First-principles data

r2SCAN gives a Ge dangling bond (backed by three O) with added O near the interface of GeO2 on Ge(001) (3.6 Å into the amorphous GeO2 from interface 2) (remark: one site in one model; the site was built around H, so may be tight; a lower structure may be missing; the passivant also bonds to other atoms; its rebonding leaves an atom further out short of a bond; not checked against measurements) a binding energy of O relative to a free O atom (positive if bound), charge state -1 before and after binding of 5.49 eV.
HSE06 gives Si_3≡Si• + O near the Si₂N₂O/Si(001) interface (located in Si, interface 2 at a distance of 1.0 Å) (remark: one site in one model; the site was built around H, so may be tight; a lower structure may be missing; the passivant also bonds to other atoms; not checked against measurements) a binding energy of O relative to a free O atom (positive if bound), charge state -1 before and after binding of 6.71 eV, an energy required to remove O as a free atom with EF at the top of the Si valence band of 5.79 eV, a binding energy Eb with respect to a free O atom (EF at Si mid-gap, Eb > 0 if bound) of 6.35 eV and a BE relative to gas-phase atomic O (EC − EF = 0 in Si, positive = favorable binding) of 6.71 eV.
HISS gives an As dangling bond backed by one each of Al, Ga and In, with an O atom added, near the interface of Al₂O₃ on As-terminated In₀.₅Ga₀.₅As(001) (depth 0.8 Å in In₀.₅Ga₀.₅As from interface 2, between its lower As-terminated (001) face and Al₂O₃) (remark: one site in one model; the site was built around H, so may be tight; a lower structure may be missing; the passivant also bonds to other atoms; not checked against measurements) a binding energy of O relative to a free O atom (positive if bound), charge state -1 before and after binding of 6.04 eV and an E_bind(O) (isolated-atom reference, exothermic positive, EF = E_CBM of In₀.₅Ga₀.₅As) of 6.04 eV.